According to DFT-r2SCAN, Ca3Au5 in P-62m has an Im ε_inter at ħω = 3 eV of 4.1 and an Im ε_inter at ħω = 5 eV of 5.7.
According to r2SCAN+rVV10 shifted to the HSE06 gap, Cs2SrCaAs2 in P-4m2 has a n(0) of 2.40, an ε∞ of 5.77, a real part of the complex refractive index at 589 nm of 2.77, an optical birefringence (λ → ∞) of 0.019, a Δn(589 nm) of 0.030 and a lowest photon energy with direct absorption coefficient α_dir ≥ 1 μm⁻¹ of 2.32 eV.
According to DFT-r2SCAN, Ta3Ga in Cmcm has a mean Ta Bader volume of 17.2 Å³ and a mean Ga Bader volume of 16.8 Å³.
According to r2SCAN+U, Ba3FeSbO7 in I4mm has an electron effective mass in the ab plane of 0.55 m₀ and an electron effective mass along the c axis of 2.5 m₀.